The (0001) surface of 4H-Ag in P63/mmc (7.0 Å film) was studied in DFT (PBEsol) (remark: doubtful: the k-mesh, or the interpolation on it, may be too coarse), where its workfunction equals 4.73 eV. When Ag (phase not stated) is measured, the work function is 4.26 eV (relatively uncertain, photoemission).
Within PBE+D3(BJ), O-site H in quartz (silica) in P3$_{1}$21, No. 152 (substitution level 1/18) (remark: doubtful: it includes the strain energy of another functional's geometry) is found to have a substitutional energy of 6.52 eV.
Fe2SSe in P4mm was studied in PBE+D3(BJ) (remark: doubtful), where its DOS near E$_{F}$ (about ±0.2 eV) equals 0.624 states/eV per atom, its average Fermi velocity equals 2.757 10⁵ m/s, its polycrystalline shear modulus in the Voigt-Reuss-Hill approximation equals 29.92 GPa, its Hill-averaged Young's modulus equals 75.02 GPa, its elastic stiffness coefficient c$_{11}$ equals 135.6 GPa and its elastic stiffness coefficient c$_{12}$ equals 79.49 GPa.
Within DFT-LDA, Ge$_{2}$COS in Cc, No. 9 is found to have an electron effective mass of 0.35 m_0.
a CdFeNa$_{2}$As$_{2}$(001) slab in P$\bar{4}$m2, No. 115 (t$_{film}$ = 14.4 Å) was studied in DFT (PBEsol), where its magnetic moment per atom equals 0.59 μB per atom.
Within PET-OMat-S (machine-learned potential), MoW$_{2}$Si$_{6}$ in Immm, No. 71 is found to have a heat of formation of -0.38 eV/atom.
Cd-site In in CdLi in R$\bar{3}$m, No. 166 (with 6.25% indium) was studied in DFT (PBEsol), where its cell length a equals 3.022 Å, its unit cell dimension c equals 14.28 Å, its mean dopant–neighbour distance over the 12 closest atoms equals 3.002 Å and its relative change in volume per atom equals 0.795 %.
Within r2SCAN meta-GGA, the (110) surface of Sb2AsS2 in C2/m (7.3 Å film) is found to have a VBM depth below vacuum of 5.39 eV.